DFT results

At the WC level, NbTi2SiC4 (space group P3m1, no. 156) shows a DOS near EF (about ±0.2 eV) of 0.458 states/eV per atom.

According to r2SCAN, Ba2Mg3CdGe4 (space group C222) has a vL (polycrystal) of 4.443 km s⁻¹, a vt (polycrystal) of 2.734 km s⁻¹ and an elastic Debye temperature θD of 308.2 K.